1. Li4P3 in Pnma: r2SCAN meta-GGA reflectivity at 450 nm 25 %, reflectivity at 550 nm 20 %, reflectivity at 633 nm 29 %, reflectivity at 650 nm 30 %
2. ScRu2Si2 in I4/mmm: r2SCAN meta-GGA imaginary part of the interband dielectric function at 0.5 eV 48, imaginary part of the interband dielectric function at 0.75 eV 34, imaginary part of the interband dielectric function at 1 eV 27, imaginary part of the interband dielectric function at 1.25 eV 12, imaginary part of the interband dielectric function at 1.5 eV 10, imaginary part of the interband dielectric function at 2 eV 15
3. V4W2Al3C3 in C2/c: r2SCAN meta-GGA abs. cross section per particle volume (small sphere in water, 400–700 nm) 12 μm²/μm³, abs. cross section per particle volume (small sphere in water, 700–1350 nm) 6.3 μm²/μm³
4. TiPtCuGa in F-43m: r2SCAN meta-GGA volume per atom 14.3 Å³ per atom
5. Y4GaI5 in C2/m: r2SCAN+rVV10 principal component of the electric field gradient at the gallium site -1.10 ×10²¹ V/m², quadrupole asymmetry parameter for gallium 0.64, Ga quadrupolar coupling magnitude 4.54 MHz, highest Ga NQR frequency 2.42 MHz
6. SrPd in P63/mmc: r2SCAN meta-GGA average Bader volume of Sr 21.5 Å³, average Bader volume of Pd 34.6 Å³
7. AgScTe2O8 in Cmmm: r2SCAN meta-GGA bare plasma frequency ωpl 0.35 eV, vF,rms 1.46 ×10⁵ m/s, bulk resistivity × electron mean free path 765 ×10⁻¹⁶ Ω m², lowest plasma frequency ωp 0.25 eV, max. plasma freq. 0.40 eV, ρ × λ (best axis) 566 ×10⁻¹⁶ Ω m²
8. Li2RuH6 in Immm: r2SCAN meta-GGA formation energy per atom -0.25 eV per atom
9. Zr3Al5 in I4/mmm: r2SCAN meta-GGA average Bader volume of Zr 17.1 Å³, average Bader volume of Al 18.9 Å³
10. Mn6O11F in Cm: r2SCAN+U hole mass 6° off the c-axis 0.66 mₑ, m* of holes at 6° from the normal to (100) 1.8 mₑ, mh* along b 3.2 mₑ
11. CsTl2F3 in Pmc21: r2SCAN+rVV10 hole DOS mass mdh 2.7 mₑ, valence band effective density of states Nv at room temperature 1.1e+20 cm⁻³, splitting of the top two valence bands 0.73 eV
12. Ag7Al2 in P-3m1: r2SCAN meta-GGA occupation n_4d per Ag atom 9.8, band center ε_4d − EF of occupied Ag states -5.19 eV, occupation n_3p per Al atom 2.7, band center ε_3p − EF of occupied Al states -3.31 eV